Calculated properties

At the DFT-PBEsol level, C14 Nb₂Co₃Si shows a V/N of 12 Å³/atom.
According to DFT-PBEsol, Cr₃N (P6₃22) has a length of lattice vector a of 4.614 Å, a c-axis length of 4.288 Å, a ρ_calc of 7.141 g/cm³, a mean nearest-neighbor separation of 1.893 Å and an avg. distance from Cr to its 2 NNs of 1.893 Å.
At the DD-r2SCANH level, ZnSiAsP (I2₁2₁2₁) (SL with (m, n) = (1, 1)) shows a calculated E_gap of 1.9 eV.
At the DFT (LDA) level, CoNi (P4/nmm) (4 + 4 superlattice) shows a magnetization M of 1.1 μB/atom. In the lab, Co0.5Ni0.5 (alloy, Fm-3m) shows a saturation moment per atom of 1.14 μB.
According to EV93, CsRbMg2Sb2 (P4mm) has an orientationally averaged effective hole mass (harmonic average) of 0.543 m_0.
According to DFT-HSE06, ordered Ba₀.₅Ca₀.₅CuAs₀.₅Sb₀.₅ (Pmm2) (SL with (m, n) = (2, 2)) has a calculated E_gap of 0.3 eV.
At the DFT-PBEsol level, FeNiZn₄CdAg (Pmm2) (SL with (m, n) = (2, 2)) shows an enthalpy of formation of 0.0 eV/atom.
At the DFT-PBEsol level, SrCuGaN (P4/nmm) shows an enthalpy of formation of -0.5 eV/atom.